DFT results

r2SCAN gives RuNiCu (Imm2) (+2.4% uniaxial strain along [010]) a longest distance from Cu to its first shell of neighbours of 2.602 Å and a mean transverse strain of -0.924 %. HSE06+D3 gives triclinic CuAs2O6 (P-1, No. 2) a longest distance from Cu to its first shell of neighbours of 1.994 Å. HSE06 predicts that monoclinic CuNb13O33 (C2/m, No. 12) (+3% isotropic strain within the (100) plane) has a longest distance from Cu to its first shell of neighbours of 1.815 Å and a strain normal to the (100) plane of -2.346 %. r2SCAN gives wurtzite-stannite Cu2ZnGeSe4 a longest distance from Cu to its first shell of neighbours of 2.420 Å. r2SCAN predicts that orthorhombic Au7AgCuSn3 (Imm2, No. 44) (uniaxially strained by +2.4% along [010]) has a longest distance from Cu to its first shell of neighbours of 3.011 Å and a mean transverse strain of -0.955 %. r2SCAN+D3(BJ) gives CuC2N3 (Cmcm) a longest distance from Cu to its first shell of neighbours of 1.797 Å. r2SCAN gives orthorhombic SrCuInS3 (Cmcm, No. 63) (uniaxially strained by -0.5% along [001]) a longest distance from Cu to its first shell of neighbours of 2.371 Å and a mean transverse strain of 0.133 %. r2SCAN predicts that orthorhombic Pd3Cu3Au2 (Cmmm, No. 65) (-1% isotropic strain within the (001) plane) has a longest distance from Cu to its first shell of neighbours of 2.855 Å and a strain normal to the (001) plane of 1.408 %. r2SCAN predicts that orthorhombic Ag3Cu3Pt (Cmcm, No. 63) (remark: doubtful: two programs disagree under PBEsol) has a longest distance from Cu to its first shell of neighbours of 3.082 Å. r2SCAN predicts that triclinic Cu4P3S4 (P-1, No. 2) (-2.4% isotropic strain within the (001) plane) has a longest distance from Cu to its first shell of neighbours of 2.921 Å and a strain normal to the (001) plane of 2.282 %. PBEsol gives orthorhombic PtCu3 (Pmm2, No. 25) (uniaxially strained by -2% along [010]) a longest distance from Cu to its first shell of neighbours of 2.773 Å and a mean transverse strain of 0.594 %. PBEsol predicts that orthorhombic CoPt2Cu3 (Pmmm, No. 47) has a longest distance from Cu to its first shell of neighbours of 2.712 Å.